Within DFT (r2SCAN), CuY2PSe2 in I-4m2, tetragonal is found to have a calculated band gap of 0.8 eV.
Within AM05, LaScAl2O6 in P4/mmm, tetragonal (+0.75% [100]/[001] shear strain) is found to have a calculated band gap of 2.0 eV.